First-principles data

r2SCAN meta-GGA predicts that an O atom (bonded to 2 In and 2 Zn; 2.98 Å from the defect) at an O vacancy holding two H (charge 0; as two H on metals; the missing O was bonded to 2 In, 1 Ga and 1 Zn; nearest metals Ga at 1.7 Å, Zn at 2.0 Å, In at 2.2 Å, In at 2.6 Å and Zn at 3.3 Å) in amorphous InGaZnO4 quenched at 3 K/ps (remark: not checked against measurements; a learned potential made the glass; with the core hole its sign may differ) has an initial-state O 1s core-level binding energy shift relative to the O average in the defect-free film of 0.49 eV and an initial-state O 1s core-level binding energy shift relative to the same atom in the defect-free structure of 0.17 eV.